Computed values

Calculations on F substituting for O (site 1 of 3) in keatite (SiO2) (space group P43212) (1 in 24) with DFT-HSE06 (remark: doubtful: differences from other cells or methods may come from unequal k-meshes, smearings or other settings) yield a maximum local spin moment of 0.137 Bohr magnetons. Calculations on potassium manganese chloride (KMnCl₃) (space group P1̄) with DFT-r2SCAN yield a maximum local spin moment of 4.380 Bohr magnetons. As measured, KMnCl3 (α, Pnma) has an ordered moment of 4.6 μB (for Mn). With LDA+U, we obtain for LiMnPO₅ (space group P1̄) a maximum local spin moment of 2.780 Bohr magnetons. Calculations on a (110) film of TiTaMnIr (about 9 Å thick) with DFT-PBEsol (remark: doubtful) yield a maximum local spin moment of 0.235 Bohr magnetons. Calculations on gadolinium pyrogermanate (Gd₂Ge₂O₇) (space group C2/m) with r2SCAN+SOC yield a maximum local spin moment of 6.732 Bohr magnetons and a largest orbital moment magnitude on any atom of 0.004 Bohr magnetons. With N12-SX, we obtain for a thin (110)-oriented layer of K₂NiO₂ (thickness ≈ 11 Å) a maximum local spin moment of 1.363 Bohr magnetons. Calculations on Cs2NaMnH6 (space group P-3m1) with DFT-HSE06 yield a maximum local spin moment of 1.786 Bohr magnetons. Calculations on Ga at the Fe position (Ga_Fe) in Ba₃FeO₄ (space group R3̄c) (site fraction 1/4) with DFT-PBEsol yield a maximum local spin moment of 2.909 Bohr magnetons. With TPSS, we obtain for a (112̄0) slab of potassium chromium disulfide (KCrS₂) (space group P3̄m1) (7.2 Å thick film) a maximum local spin moment of 3.021 Bohr magnetons. With DFT-PBEsol, we obtain for a neutral In vacancy (V_In) (site 2 of 4) in In₄Ga₃P₆As (space group Imm2) (28-atom supercell) a maximum local spin moment of 0.146 Bohr magnetons. Calculations on Li₂CoCrO₄ (space group P2/m) with DFT-r2SCAN yield a maximum local spin moment of 2.855 Bohr magnetons. With BEEF-vdW, we obtain for pseudolyonsite (copper(II) orthovanadate) (remark: not the ground state) a maximum local spin moment of 0.586 Bohr magnetons. With r2SCAN+rVV10, we obtain for Bi₁₂O₆GeS₁₁ (space group Cmm2) a maximum local spin moment of 0.668 Bohr magnetons. With DFT-HSE06, we obtain for a neutral Cu vacancy (V_Cu) in Gd₃Cu₃Sb₄ (space group I4̄3d) (40-atom supercell) a maximum local spin moment of 6.919 Bohr magnetons. Calculations on V₂Cr₂GaSe₈(110) (space group Imm2) (15.1 Å thick film) with DFT-HSE06 yield a maximum local spin moment of 3.100 Bohr magnetons. Calculations on the (11-20) surface of BaOsF6 (space group R-3) (3.7 Å film) with AM05 yield a maximum local spin moment of 1.427 Bohr magnetons. Calculations on Ti2VO6 (space group Pnnm) with DFT-r2SCAN yield a maximum local spin moment of 0.793 Bohr magnetons. Calculations on ZrTiI₅Br (space group Cm) with PBEsol+SOC (remark: doubtful: the k-mesh, or the interpolation on it, may be too coarse) yield a maximum local spin moment of 0.669 Bohr magnetons. Calculations on a (11-20) film of SrLaZn2Si2 (about 8 Å thick (on the ordered crystal's own axes), with Gd for the outermost La) with DFT-HSE06 yield a maximum local spin moment of 7.103 Bohr magnetons. Calculations on Mn₄Fe₂PtNi₃ (space group P4mm) with HISS yield a maximum local spin moment of 3.947 Bohr magnetons. Calculations on a two-dimensional crystal of neptunyl fluoride (NpO₂F₂) (space group R3̄m) (number of layers: 1) with rVV10+SOC yield a maximum local spin moment of 0.890 Bohr magnetons and a largest orbital moment magnitude on any atom of 1.868 Bohr magnetons. With N12, we obtain for a two-dimensional crystal of Co₂TeO₃Cl₂ (space group P2₁/m) (2-layer stack) a maximum local spin moment of 2.451 Bohr magnetons. Calculations on CuAsF₅ (space group C2/c) with DFT (LDA) (remark: not the ground state) yield a maximum local spin moment of 0.000 Bohr magnetons. Calculations on a two-dimensional crystal of Zr₂VSe₆ (space group R3̄) (2-layer stack) with HSE06+D3(BJ) yield a maximum local spin moment of 1.168 Bohr magnetons. With r2SCAN+D3(BJ), we obtain for Zn₁₇BS₁₈ (space group R3m) (remark: doubtful: the moment doesn't fit the electron count, so bands are partly filled on this k-mesh) a maximum local spin moment of 0.104 Bohr magnetons. Calculations on BaRhBiO₆ (space group P312) with AM05 yield a maximum local spin moment of 0.987 Bohr magnetons. Calculations on Mg₂VI₆ (space group P1̄) with DFT (LDA) yield a maximum local spin moment of 2.789 Bohr magnetons. With PBEsol+SOC, we obtain for Mg₄NiO₅ (space group C2/m) a maximum local spin moment of 1.521 Bohr magnetons and a largest orbital moment magnitude on any atom of 0.132 Bohr magnetons. Calculations on a neutral As vacancy (site 2 of 3) in In5GaP3As3 (space group Cm) (36-atom cell) with LC-ωPBE yield a maximum local spin moment of 0.176 Bohr magnetons. Calculations on La₂FeAlO₆ (space group I4/m) with DFT-r2SCAN (remark: not the ground state) yield a maximum local spin moment of 4.037 Bohr magnetons. Calculations on Ba₄IrO₆ (space group R3̄c) with DFT-PBEsol yield a maximum local spin moment of 0.465 Bohr magnetons. With DFT-HSE06, we obtain for MgVN₂(112̄0) (space group R3̄m) (5.8 Å thick film) a maximum local spin moment of 0.963 Bohr magnetons.